Computed values

Q: What does v2-sregTM give for a thin film exposing the (100) face of Ba3Pd7In2 (film thickness ~14 Å, plane indexed on the ordered lattice) (remark: doubtful: a label or description may not fit the structure that was computed)?
A: The mean density of states in a window of roughly ±0.2 eV centred on EF is 0.490 states/eV per atom.

Task: estimate the r2SCAN+SOC result for IrPt2S6 (C2/m, No. 12).
Answer: mean density of states in a window of roughly ±0.2 eV centred on EF 0.420 states/eV per atom

Task: estimate the GGA-PBEsol result for the (10-10) surface of Ni5Al (P-62m) (14.9 Å film).
Answer: mean density of states in a window of roughly ±0.2 eV centred on EF 1.435 states/eV per atom, electron spin polarization in an energy window around EF -52.20 % and maximum site-projected spin moment 0.406 Bohr magnetons

Task: estimate the HSE result for the (100) surface of Nb4W5 (I4/mmm) (14.4 Å film).
Answer: mean density of states in a window of roughly ±0.2 eV centred on EF 0.577 states/eV per atom